formula, symmetry, system, theory, remark, result, measured
Cd2ZnSe2S, #44, temperature: 300, Boltzmann equation in the hybrid HSE06, -, "mean lattice thermal conductivity in HSE06 at 300 K 7.6 W/(m K); lattice thermal conductivity in its worst direction at 300 K by the Boltzmann equation in HSE06 7.33 W/(m K); ratio of the best direction's lattice thermal conductivity to the worst's at 300 K by the Boltzmann equation in HSE06 1.06; mean width of the phonons, as a share of their frequency, at 300 K by the Boltzmann equation in HSE06 2.07 %; share of the lattice thermal conductivity that is tunnelling between modes at 300 K by the Boltzmann equation in HSE06 1.06 %", -
ZnBeTe2, #122, temperature: 300, Boltzmann equation in the hybrid HSE06, -, "mean lattice thermal conductivity in HSE06 at 300 K 16.12 W/(m K); lattice thermal conductivity in its worst direction at 300 K by the Boltzmann equation in HSE06 15.43 W/(m K); ratio of the best direction's lattice thermal conductivity to the worst's at 300 K by the Boltzmann equation in HSE06 1.07; mean width of the phonons, as a share of their frequency, at 300 K by the Boltzmann equation in HSE06 0.49 %; share of the lattice thermal conductivity that is tunnelling between modes at 300 K by the Boltzmann equation in HSE06 0.85 %", -
Sc2TiO5, #63, temperature: 300, Boltzmann equation in the hybrid HSE06, -, "mean lattice thermal conductivity in HSE06 at 300 K 9.37 W/(m K); lattice thermal conductivity in its worst direction at 300 K by the Boltzmann equation in HSE06 8.67 W/(m K); ratio of the best direction's lattice thermal conductivity to the worst's at 300 K by the Boltzmann equation in HSE06 1.12; mean width of the phonons, as a share of their frequency, at 300 K by the Boltzmann equation in HSE06 2.57 %; share of the lattice thermal conductivity that is tunnelling between modes at 300 K by the Boltzmann equation in HSE06 7.47 %", -
normal spinel CoGa2O4, -, temperature: 300, Boltzmann equation in the hybrid HSE06, without scattering by spins, mean lattice thermal conductivity in HSE06 at 300 K 23.93 W/(m K); lattice thermal conductivity in its worst direction at 300 K by the Boltzmann equation in HSE06 23.93 W/(m K); ratio of the best direction's lattice thermal conductivity to the worst's at 300 K by the Boltzmann equation in HSE06 1.00, "thermal conductivity 13.4 W/(m K) (spinel, single crystal, 298 K)"